Formula; Symmetry; Method; Remark; Formation energy [eV per atom]; observed
ilmenite-type ZnSiO3; R-3; DFT (LDA); -; -2.70; ZnSiO3 (phase not stated): formation enthalpy = -1262 kJ/mol
BIn₃P₃Sb; Amm2; TM; -; 0.04; -
ordered Hf₀.₅Zr₀.₅Co₂; F4̄3m; DFT-PBEsol; -; -0.38; -
BeMg3O4; I-42m; r²SCAN+D3(BJ); -; -2.83; -
Ag₂AlCu; P4mm; DFT-HSE06; -; -0.08; -
CaMn₂NP; Cmcm; DFT-PBEsol; -; -0.92; -
ordered Ba₀.₅Sr₀.₅WO₄; I4̄; DFT-PBEsol; -; -2.70; -
CaIr₂ScTa; I4̄m2; rSCAN; -; -0.70; -
Rb4Au4Se2TeS; Imm2; DFT-r2SCAN; -; -0.84; -
ordered Hf₁.₅Ti₀.₅CN; P6̄m2; DFT-PBEsol; -; -1.24; -
Ag₅Sc; P4/mmm; SCAN; doubtful: it includes the strain energy of another functional's geometry; -0.13; -
BCK; P6₃/mmc; DFT-r2SCAN; -; 0.12; -
ordered ZnSe₀.₇₅Te₀.₂₅; Cm; MACE-MPA-0 (machine-learned potential); -; -0.65; -
Si₂TiW; Pmn2₁; DFT-PBEsol; -; -0.46; -
double perovskite Ba₂LuO₆Ta; -; vdW-DF-cx; -; -3.60; -
ordered Hg₀.₄Mg₀.₆S₀.₄Te₀.₆; Imm2; PET-MAD-S 1.6 (machine-learned potential); -; -0.87; -
TiCu3; Fm-3m; RPA@r²SCAN; -; -0.05; -
In4P3As; Amm2; optB86b-vdW; -; -0.19; -
CGeTa₂; R3m; r²SCAN+rVV10; -; -0.55; -
ZrHf2Ru; P4mm; PET-OMAD-S (machine-learned potential); -; -0.31; -
Ca₂O₄Pd; Cmmm; r²SCAN+D3(BJ)-ATM; -; -2.16; -
NaAlSbH; P63mc; DFT-PBEsol; -; -0.26; -
Ca₃I₂MgPSb; Pm; r²SCAN+rVV10; -; -1.48; -
InTi₃Zn₂; P4/mmm; r²SCAN+SOC; -; -0.23; -